Computed values

CScTc3 [Pm-3m] | r2SCAN | spectral bandwidth of optical hyperbolicity 0.00 eV | C* (CIE L*C*h) 9 | CIELAB L* 73 | a* (CIE 1976 L*a*b*) -1 | CIELAB b* -9 | smallest principal plasma frequency ħω_p 5.39 eV